Task: estimate the TASK on r2SCAN+rVV10 geometries result for a hexagonal wurtzite Al0.67Sc0.33N(0001) slab between the Ti-terminated (111) surfaces of two TiN electrodes shorted together (8 cation planes thick, ordered alloy with zigzag chains of the rarer cation, rock-salt TiN strained to fit the film, single domain, with Y in place of all the outermost cations at its top interface, polarized toward the top interface) (remark: not checked against measurements; the electrode is strained by up to 5.6%; an interface reacted).
Answer: electron barrier shift ΔΦe at the upper interface (nonstoichiometric minus stoichiometric) -0.80 eV

Task: estimate the LDA on r2SCAN+rVV10 geometries result for an MFM capacitor at V = 0 (film: Pca21 Hf0.5Zr0.5O2 (001), both electrodes: W (110)) (8 cation planes thick, ordered alloy, bcc W strained to fit the film, abrupt single-domain model, polarization counted from cubic fluorite, with 1/2 F added for each outermost cation at its top interface, polarized toward the top interface) (remark: not checked against measurements).
Answer: electron barrier shift ΔΦe at the upper interface (nonstoichiometric minus stoichiometric) 0.12 eV